| crystal | symmetry | method | result |
|---|---|---|---|
| Rh₄SbSn₃Sr₂ | P-4m2, #115 | r2SCAN | bulk modulus B0 100 GPa |
| BC₉F₅KN₃ | P2₁/c, #14 | r2SCAN | Pugh ratio (K/G) 2.49; longitudinal sound velocity 3.09 km s⁻¹; S-wave velocity VS 1.58 km s⁻¹; average acoustic velocity 1.77 km s⁻¹; Debye temp. 215 K; minimum lattice thermal conductivity 0.58 W/(m·K) |
| CsGdTe₃Zn | Cmcm, #63 | r2SCAN+rVV10 | Gd-projected spin moment magnitude from a calculation with spin-orbit coupling 6.99 μB |
| Co₂Sc₂Ta | Immm, #71 | r2SCAN | Co–Co nearest-neighbor distance 2.23 Å; distance between the nearest tantalum and cobalt atoms 2.43 Å; distance between the nearest scandium and cobalt atoms 2.82 Å |
| LaZnGeO | P4/nmm | r2SCAN | volume 19.1 Å^3/atom |
| Hg₂NiO₆Te | R-3, #148 | r2SCAN+U | magnetic moment per atom 0.00 μ_B/atom |
| CuGa₃La₂Ni₄ | P-4m2, #115 | r2SCAN | Bader volume averaged over La sites 21.0 Å³; Bader volume averaged over Ni sites 16.0 Å³; Bader volume averaged over Cu sites 15.2 Å³; Bader volume averaged over Ga sites 16.5 Å³ |
| La₂MgSi₃Zn₄ | P-4m2, #115 | r2SCAN | magnitude of e²qQ/h at the Mg site 11.1 MHz; highest ν_NQR(Mg) 3.34 MHz |